First-principles data

Q: What does r2SCAN meta-GGA give for the (001) surface of Na2CuAl4Si2 (space group I4/mmm)?
A: The surface energy is 0.27 J/m².

Task: estimate the r2SCAN meta-GGA result for the (10-12) surface plane of hexagonal SrMoN2 (space group No. 194).
Answer: surface energy 1.08 J/m²

Q: What does r2SCAN meta-GGA give for the (011) surface plane of monoclinic La4Si2O8NF (space group No. 4) (remark: may be polar)?
A: The surface energy is 1.06 J/m².

Q: What does r2SCAN meta-GGA give for the (110) surface plane of monoclinic PdSn7Si16O48 (space group No. 3)?
A: The surface energy is 1.10 J/m².

Task: estimate the r²SCAN+rVV10 result for the (111) surface plane of cubic Zn2InCl5 (space group No. 227).
Answer: surface energy 0.18 J/m²

Task: estimate the r2SCAN meta-GGA result for the (112) surface plane of tetragonal CoNi2Al3Si4 (space group No. 139) (non-spin-polarized).
Answer: surface energy 1.54 J/m²

Task: estimate the r²SCAN+U+rVV10 result for the (11-20) surface of MgNi2F6 (space group P-31m).
Answer: surface energy 0.99 J/m²

Task: estimate the r2SCAN meta-GGA result for the (110) surface plane of tetragonal Rb2PdGeO4 (space group No. 84) (remark: may be polar).
Answer: surface energy 0.81 J/m²

Q: What does r²SCAN+rVV10 give for the (0001) surface of Cs3BiO (space group P31) (remark: may be polar)?
A: The surface energy is 0.24 J/m².

Q: What does r2SCAN meta-GGA give for the (110) surface of Ta3Si2 (space group I-42m)?
A: The surface energy is 2.19 J/m².

Task: estimate the r2SCAN meta-GGA result for the (110) surface plane of B2 TiRe.
Answer: surface energy 2.92 J/m²

Task: estimate the r2SCAN meta-GGA result for the (101) surface plane of tetragonal TaNb (space group No. 131).
Answer: surface energy 2.46 J/m²

Q: What does r2SCAN meta-GGA give for the (102) surface plane of monoclinic CaLaGaHfO6 (space group No. 7)?
A: The surface energy is 1.48 J/m².

Q: What does rev-vdW-DF2 give for the (112) surface plane of monoclinic Cu2Te3 (space group No. 12)?
A: The surface energy is 0.41 J/m².

Q: What does r2SCAN meta-GGA give for the (001) surface of Ca2HfSiO6 (space group P21/c)?
A: The surface energy is 1.36 J/m².

Task: estimate the r2SCAN meta-GGA result for the (510) surface of MnFe5Si4 (space group C2/m).
Answer: surface energy 2.07 J/m²

Task: estimate the r2SCAN meta-GGA result for the (001) surface plane of orthorhombic Ca6Au5Sb (space group No. 71).
Answer: surface energy 0.63 J/m²

Q: What does r²SCAN+rVV10 give for the (0001) surface plane of trigonal Mg5InBi4 (space group No. 164)?
A: The surface energy is 0.44 J/m².

Task: estimate the r²SCAN+rVV10 result for the (010) surface plane of orthorhombic Mg2HgTe3 (space group No. 36).
Answer: surface energy 0.35 J/m²

Task: estimate the r2SCAN meta-GGA result for the (10-11) surface plane of rhombohedral K7NaSn8O12 (space group No. 146) (remark: may be polar).
Answer: surface energy 0.53 J/m²

Q: What does r²SCAN+rVV10 give for the (201) surface of LiYGeSe4 (space group Pnma)?
A: The surface energy is 0.60 J/m².

Task: estimate the r2SCAN meta-GGA result for the (100) surface plane of orthorhombic Ge3TeSe2 (space group No. 62).
Answer: surface energy 0.10 J/m²

Q: What does r2SCAN meta-GGA give for the (130) surface plane of tetragonal trinickel phosphide (non-spin-polarized)?
A: The surface energy is 1.85 J/m².

Task: estimate the r²SCAN+rVV10 result for the (110) surface plane of tetragonal Sr4PtBO3N (space group No. 129).
Answer: surface energy 0.83 J/m²

Q: What does r2SCAN meta-GGA give for the (211) surface plane of tetragonal Li8Sr (space group No. 139)?
A: The surface energy is 0.42 J/m².

Q: What does r²SCAN+rVV10 give for the (102) surface plane of monoclinic SrBeI4 (space group No. 14)?
A: The surface energy is 0.21 J/m².

Q: What does r2SCAN meta-GGA give for the (001) surface of LaTi3VN5 (space group Pmmn)?
A: The surface energy is 0.90 J/m².

Task: estimate the r2SCAN meta-GGA result for the (112) surface plane of triclinic DyYGaAlO6 (space group No. 2).
Answer: surface energy 1.55 J/m²

Q: What does r2SCAN meta-GGA give for the (10-13) surface of Mn3CoAs4 (space group P-3m1)?
A: The surface energy is 0.88 J/m².

Task: estimate the r2SCAN meta-GGA result for the (031) surface of Ti3Pt2CuInSn2 (space group Imm2).
Answer: surface energy 1.58 J/m²

Q: What does r2SCAN meta-GGA give for the (101) surface plane of orthorhombic AgInSnSeS3 (space group No. 46)?
A: The surface energy is 0.41 J/m².

Q: What does r2SCAN meta-GGA give for the (130) surface plane of orthorhombic AcSnGe (space group No. 65)?
A: The surface energy is 0.60 J/m².